First-principles data

monoclinic ScAlN2 (space group Cm), (010) surface, 15.2 Å thick film
functional: PBEsol
calculated E_g (direct): 2.675 eV

trigonal AuCuInSn (space group P3m1)
functional: revPBE+D3(BJ)
remark: doubtful: it includes the strain energy of another functional's geometry
ΔH_mix relative to AuCuSn2 (P-3m1) and AuCuIn2 (P-3m1): -17.21 meV per atom

fcc Pt, neutral O_i defect, supercell of 27 atoms
functional: PW91
DOS within ~0.4 eV of E_F: 1.378 states/eV per atom

hexagonal ZrCo6Si2Ge4 (space group P-6m2)
functional: LDA
ΔH_mix relative to ZrCo6Ge6 (P6/mmm) and ZrCo6Si6 (P6/mmm): -1.741 meV per atom